Compound  Case  Theory  Remark  Result
slab model of the tetragonal HfO₂ (101) surface (P42/nmc, free-standing, 6 cation layers)  indexed on a 3.6 × 3.6 × 5.2 Å cell, bare, doped with 1 La for Hf and 1 F for O per 45 Å² cell, dopants in the outermost cation layer  LDA on r2SCAN+rVV10 geometries  not checked against measurements; the doped film is only metastable  solution energy (taking up hexagonal La2O3 and HF and giving off monoclinic HfO2 and H2O) -3.031 eV per La; change on doping in the vacuum-level step (face near the dopants minus far face) -0.49 eV
isolated slab with 6 metal-atom layers built from bulk ferroelectric Pca21 Hf₀.₅Zr₀.₅O₂ in the (100) orientation  polar axis c, Hf and Zr in alternate planes, 1×2 cell, bare, doped with 1 La for Hf and 1 interstitial H per 51 Å² cell, dopants in the middle layers  r2SCAN+rVV10  not checked against measurements  solution energy (taking up hexagonal La2O3 and H2O and giving off monoclinic HfO2) 0.587 eV per La
unsupported (1̄11) nanosheet comprising 6 cationic layers of m-ZrO₂ (P21/c)  bare, doped with 1 La for Zr and 1 interstitial H per 44 Å² cell, dopants in the outermost cation layer  PBEsol on r2SCAN+rVV10 geometries  not checked against measurements  solution energy (taking up hexagonal La2O3 and H2O and giving off monoclinic ZrO2) -1.667 eV per La; change on doping in the vacuum-level step (face near the dopants minus far face) -1.15 eV